CoPtNiSi6 (space group No. 156) was studied in MACE-MPA-0 (machine-learned potential), where its Voigt–Reuss–Hill shear modulus equals 38.54 GPa, its Young's modulus (Voigt–Reuss–Hill average) equals 107.1 GPa, its elastic constant C11 equals 210.4 GPa, its elastic constant C12 equals 126.9 GPa, its elastic constant C13 equals 138.1 GPa and its elastic constant C33 equals 236.8 GPa.

PbSi3Ge4 (space group No. 8) was studied in PET-MAD-S 1.6 (machine-learned potential), where its Voigt–Reuss–Hill shear modulus equals 37.87 GPa, its Young's modulus (Voigt–Reuss–Hill average) equals 95.41 GPa, its ν_VRH equals 0.260, its vL (polycrystal) equals 4.786 km/s, its vt (polycrystal) equals 2.727 km/s and its θD from elastic constants equals 314.0 K.

In6N5As (space group No. 8) was studied in PET-MAD-S 1.6 (machine-learned potential), where its Voigt–Reuss–Hill shear modulus equals 43.92 GPa, its Young's modulus (Voigt–Reuss–Hill average) equals 116.8 GPa, its ν_VRH equals 0.330, its hardness (Vickers, empirical estimate) equals 6.632 GPa, its vL (polycrystal) equals 5.096 km/s and its vt (polycrystal) equals 2.566 km/s.

Within MACE-MPA-0 (machine-learned potential), TiTaGe2 (space group No. 166) is found to have a Voigt–Reuss–Hill shear modulus of 60.66 GPa, a Young's modulus (Voigt–Reuss–Hill average) of 159.4 GPa, an elastic constant C11 of 223.0 GPa, an elastic constant C12 of 83.64 GPa, an elastic constant C13 of 122.2 GPa and an elastic constant C33 of 180.9 GPa.